Calculated properties

InB4O7 (space group Pmn21, No. 31) was studied in r²SCAN shifted to the HSE06 gap, where its calculated offset of the absorption onset above the band gap equals 0.01 eV and its E_onset (direct absorption, α = 10/μm) equals 1.82 eV.
SrCuInP2 (space group C2/m, No. 12) was studied in r²SCAN shifted to the HSE06 gap, where its calculated offset of the absorption onset above the band gap equals 0.33 eV, its E_onset (direct absorption, α = 10/μm) equals 2.46 eV, its linear absorption coefficient (direct transitions, 589 nm) equals 8.0 per μm and its theoretical maximum power conversion efficiency of a 0.5 μm thick solar cell from direct absorption equals 21.7 %.
Na2HgIn2Br6 (space group C2/m) was studied in r²SCAN+rVV10 shifted to the HSE06 gap, where its calculated offset of the absorption onset above the band gap equals 0.32 eV, its E_onset (direct absorption, α = 10/μm) equals 3.79 eV, its linear absorption coefficient (direct transitions, 589 nm) equals 0.00 per μm and its theoretical maximum power conversion efficiency of a 0.5 μm thick solar cell from direct absorption equals 6.0 %.
Bi3TeCl7 (space group P3m1, No. 156) was studied in r²SCAN shifted to the HSE06 gap + spin-orbit coupling, where its calculated offset of the absorption onset above the band gap equals 0.39 eV, its E_onset (direct absorption, α = 10/μm) equals 2.54 eV, its linear absorption coefficient (direct transitions, 589 nm) equals 0.00 per μm and its theoretical maximum power conversion efficiency of a 0.5 μm thick solar cell from direct absorption equals 9.9 %.
Na3Ni2FeO6 (space group C2/m) was studied in r²SCAN+U shifted to the HSE06 gap, where its calculated offset of the absorption onset above the band gap equals 0.18 eV, its E_onset (direct absorption, α = 10/μm) equals 3.41 eV, its linear absorption coefficient (direct transitions, 589 nm) equals 0.00 per μm and its theoretical maximum power conversion efficiency of a 0.5 μm thick solar cell from direct absorption equals 15.0 %.
RbAgS (space group P63/mmc) was studied in r²SCAN+rVV10 shifted to the HSE06 gap, where its calculated offset of the absorption onset above the band gap equals 0.01 eV, its E_onset (direct absorption, α = 10/μm) equals 2.71 eV, its linear absorption coefficient (direct transitions, 589 nm) equals 6.2 per μm and its theoretical maximum power conversion efficiency of a 0.5 μm thick solar cell from direct absorption equals 32.2 %.
HP-bismuth oxide was studied in r²SCAN shifted to the HSE06 gap, where its calculated offset of the absorption onset above the band gap equals 0.16 eV, its E_onset (direct absorption, α = 10/μm) equals 3.66 eV, its linear absorption coefficient (direct transitions, 589 nm) equals 0.00 per μm and its theoretical maximum power conversion efficiency of a 0.5 μm thick solar cell from direct absorption equals 7.2 %.
Within r²SCAN+rVV10 shifted to the HSE06 gap, Cs2KAlBi2 (space group Ibam, No. 72) is found to have a calculated offset of the absorption onset above the band gap of 0.32 eV, an E_onset (direct absorption, α = 10/μm) of 1.89 eV, a linear absorption coefficient (direct transitions, 589 nm) of 18 per μm and a theoretical maximum power conversion efficiency of a 0.5 μm thick solar cell from direct absorption of 23.1 %.
Within r²SCAN+U shifted to the HSE06 gap, Na3UI2Br6 (space group C2/m, No. 12) is found to have a calculated offset of the absorption onset above the band gap of 0.04 eV, an E_onset (direct absorption, α = 10/μm) of 1.62 eV, a linear absorption coefficient (direct transitions, 589 nm) of 4.4 per μm and a theoretical maximum power conversion efficiency of a 0.5 μm thick solar cell from direct absorption of 28.8 %.
Within r²SCAN shifted to the HSE06 gap, Hf3Pd4Bi4 (space group I-42m, No. 121) is found to have a calculated offset of the absorption onset above the band gap of 0.63 eV, an E_onset (direct absorption, α = 10/μm) of 1.09 eV, a linear absorption coefficient (direct transitions, 589 nm) of 58 per μm and a theoretical maximum power conversion efficiency of a 0.5 μm thick solar cell from direct absorption of 5.1 %.
Within r²SCAN+rVV10 shifted to the HSE06 gap, Li4RaBi2 (space group R-3m, No. 166) is found to have a calculated offset of the absorption onset above the band gap of 0.38 eV, an E_onset (direct absorption, α = 10/μm) of 1.78 eV, a linear absorption coefficient (direct transitions, 589 nm) of 25 per μm and a theoretical maximum power conversion efficiency of a 0.5 μm thick solar cell from direct absorption of 21.9 %.
Within r²SCAN shifted to the HSE06 gap + spin-orbit coupling, Sr2Bi2S5 (space group P-3m1) is found to have a calculated offset of the absorption onset above the band gap of 0.04 eV, an E_onset (direct absorption, α = 10/μm) of 2.09 eV, a linear absorption coefficient (direct transitions, 589 nm) of 11 per μm and a theoretical maximum power conversion efficiency of a 0.5 μm thick solar cell from direct absorption of 29.9 %.
Within r²SCAN shifted to the HSE06 gap, Pd2RuF8 (space group C2/m, No. 12) is found to have a calculated offset of the absorption onset above the band gap of 0.37 eV, an E_onset (direct absorption, α = 10/μm) of 3.05 eV, a linear absorption coefficient (direct transitions, 589 nm) of 0.00 per μm and a theoretical maximum power conversion efficiency of a 0.5 μm thick solar cell from direct absorption of 7.9 %.
Within r²SCAN shifted to the HSE06 gap, NaCa2HgF8 (space group Pmmm, No. 47) is found to have a calculated offset of the absorption onset above the band gap of 0.05 eV, an E_onset (direct absorption, α = 10/μm) of 1.73 eV and a theoretical maximum power conversion efficiency of a 0.5 μm thick solar cell from direct absorption of 26.9 %.
Within r²SCAN+rVV10 shifted to the HSE06 gap, AuPuI6 (space group P-1, No. 2) is found to have a calculated offset of the absorption onset above the band gap of 0.14 eV, an E_onset (direct absorption, α = 10/μm) of 1.51 eV and a theoretical maximum power conversion efficiency of a 0.5 μm thick solar cell from direct absorption of 28.6 %.
FeV2Se4 (space group Cm, No. 8) was studied in r²SCAN shifted to the HSE06 gap, where its calculated offset of the absorption onset above the band gap equals 0.27 eV, its E_onset (direct absorption, α = 10/μm) equals 0.94 eV, its linear absorption coefficient (direct transitions, 589 nm) equals 31 per μm and its theoretical maximum power conversion efficiency of a 0.5 μm thick solar cell from direct absorption equals 12.8 %.